Computed values

crystal  space group  functional  result
Al4Ga  I4/m  DFT-PBEsol  K_0 76 GPa
monoclinic BaZrSi₂O₇  C2, No. 5  MACE-MPA-0 (machine-learned potential)  mean atomic volume 14 Å³/atom